According to r2SCAN, the (0001) face of Mg3Sc3Y (P63/m, no. 176) (5.2 Å thick) has a mean NN distance of 3.112 Å, a separation of the film's two opposite outermost atomic planes of 2.979 Å and a minimum distance between any two atoms of 3.057 Å.
At the PBEsol level, the (100) face of Ni2Pd (Immm, no. 71) (3.9 Å thick) shows a mean NN distance of 2.403 Å, a separation of the film's two opposite outermost atomic planes of 2.663 Å and a minimum distance between any two atoms of 2.297 Å.
According to r2SCAN, the (10-10) surface of LaScNiP2 (P63mc) (3.5 Å film) has a mean NN distance of 2.403 Å, a separation of the film's two opposite outermost atomic planes of 4.474 Å and a minimum distance between any two atoms of 2.234 Å.
According to r2SCAN, the (0001) face of AgPt2Sc4 (R-3m, no. 166) (7.4 Å thick) has a mean NN distance of 2.811 Å, a separation of the film's two opposite outermost atomic planes of 5.669 Å and a minimum distance between any two atoms of 2.793 Å.
At the PBEsol level, the (100) face of Co2Mg3Y2 (Cmmm, no. 65) (5.6 Å thick) shows a mean NN distance of 2.619 Å, a separation of the film's two opposite outermost atomic planes of 4.104 Å and a minimum distance between any two atoms of 2.214 Å.
At the PBEsol level, the (100) face of AsAuTe (P-1, no. 2) (11.8 Å thick) shows a mean NN distance of 2.523 Å, a separation of the film's two opposite outermost atomic planes of 10.42 Å and a minimum distance between any two atoms of 2.438 Å.
According to PBEsol, a (001) film of CaPdIn2 (about 8 Å thick, with Cd for the outermost In) has a mean NN distance of 2.793 Å, a thickness t measured between outermost atomic centres of 6.846 Å and a first-neighbor distance from a substitutional site to the film's host atoms of 2.755 Å.
According to PBEsol, the (001) face of O4SrTe (C2/c, no. 15) (8.2 Å thick) has a mean NN distance of 1.978 Å, a separation of the film's two opposite outermost atomic planes of 6.728 Å and a minimum distance between any two atoms of 1.849 Å.
According to HSE06, the (100) surface of KAg2VO4 (I-42m) (5.8 Å film) has a mean NN distance of 1.965 Å, a separation of the film's two opposite outermost atomic planes of 4.617 Å and a minimum distance between any two atoms of 1.691 Å.
At the r2SCAN level, the (110) face of AlCa2Sr (P4/mmm, no. 123) (10.7 Å thick) shows a mean NN distance of 3.380 Å, a separation of the film's two opposite outermost atomic planes of 8.979 Å and a minimum distance between any two atoms of 3.146 Å.
At the PBEsol level, the (010) surface of MnPt5 (Cmmm) (11.7 Å film) shows a mean NN distance of 2.682 Å, a separation of the film's two opposite outermost atomic planes of 9.557 Å and a minimum distance between any two atoms of 2.652 Å.
According to PBEsol, the (110) face of Fe3Mn (P4/mmm, no. 123) (3.9 Å thick) has a mean NN distance of 2.415 Å, a separation of the film's two opposite outermost atomic planes of 3.563 Å and a minimum distance between any two atoms of 2.359 Å.